First-principles data

Compound; Case; Functional; Remark; Removal energy (at the easiest site found, with any ligands taken from the surface) [eV]
tetragonal SrTiO3(001) in a reconstructed, hydroxylated SrO-terminated form with OH shared between two Sr and lattice OH, after adsorption of 6.6 HF nm⁻²; removal of one surface atom as TiF4(g), 1.21 nm² cell; rev-vdW-DF2//r²SCAN+rVV10; "not checked against measurements; a rebuilt layer, which a real surface needn't reach; an upper bound"; 6.09
surface-hydroxylated hexagonal La2O3(0001) with a rearranged, OH-bearing structure, after adsorption of 3.3 × 10¹⁴ HCl molecules/cm²; removal of one surface atom as LaCl3(g), 1.20 nm² cell; HSE06//r²SCAN+rVV10; "not checked against measurements; a rebuilt layer, which a real surface needn't reach; an upper bound"; 5.27
clean (001) surface of anatase TiO2 with 10.9 O nm⁻² exchanged for F at a ratio of 2 F per O; removal of one surface atom as TiF4(g), 1.28 nm² cell; RPBE//r²SCAN+rVV10; "not checked against measurements; a rebuilt layer, which a real surface needn't reach; an upper bound; the starting surface has a lower form"; -0.31
OH/H-terminated GaN(10-10) (OH on every top Ga, H on every top N) with 1.0 HF nm⁻² adsorbed; removal of one surface atom as NH3(g), 0.99 nm² cell; r²SCAN+rVV10; "not checked against measurements; a rebuilt layer, which a real surface needn't reach; an upper bound"; 0.55
O/GaAs(110) with 2.2 O atoms nm⁻² adsorbed on the originally clean surface; removal of one surface atom as GaO(g), 1.35 nm² cell; HSE06//r²SCAN+rVV10; "not checked against measurements; a rebuilt layer, which a real surface needn't reach; an upper bound"; 6.11
S-covered Ir(100) at a coverage of 3.4 S atoms/nm², starting from the clean surface; removal of one surface atom as Ir(g), 1.18 nm² cell; RPBE//r²SCAN+rVV10; "not checked against measurements; an upper bound"; 6.99
rearranged form of bare C54-TiSi2(001), after adsorbing 23.0 O per nm²; removal of one surface atom as Ti(g), 1.57 nm² cell; RPBE//r²SCAN+rVV10; "not checked against measurements; a rebuilt layer, which a real surface needn't reach; an upper bound"; 7.03
Si(100)-(2×1) passivated with one H per dimer atom (two per dimer) at an adsorbed HF coverage of 2.5 per nm²; removal of one surface atom as SiF3(g), 1.18 nm² cell; r²SCAN+rVV10; "not checked against measurements; a rebuilt layer, which a real surface needn't reach; an upper bound"; 3.27
S-covered Al(100) at a coverage of 6.3 S atoms/nm², starting from the clean surface; removal of one surface atom as Al(g), 1.27 nm² cell; RPBE//r²SCAN+rVV10; "not checked against measurements; a rebuilt layer, which a real surface needn't reach; an upper bound"; 3.75
initially bare NbN(100) with 7.7 N per 100 Å² replaced by O; removal of one surface atom as Nb(g), 0.78 nm² cell; r²SCAN+rVV10; "not checked against measurements; a rebuilt layer, which a real surface needn't reach; an upper bound"; 8.08
O-covered Ag(111) at a coverage of 1.2 O atoms/nm², starting from the clean surface; removal of one surface atom as AgO(g), 0.86 nm² cell; r²SCAN+rVV10; "not checked against measurements; an upper bound"; 5.10
I-covered Ru(0001) at a coverage of 7.9 I atoms/nm², starting from the clean surface; removal of one surface atom as RuI3(g), 0.76 nm² cell; rev-vdW-DF2//r²SCAN+rVV10; "not checked against measurements; an upper bound"; 5.66